Computed values

1. monoclinic SnTaS2Se2 (Pm), atomically thin sheet, 2L: optB86b-vdW work function 5.60 eV
2. hcp strontium(10-10) surface, 10.8-Å-thick slab: optB86b-vdW work function 2.67 eV; vs lab value: Sr (phase not stated): work function 2.59 eV (polycrystal, not well substantiated, thermionic)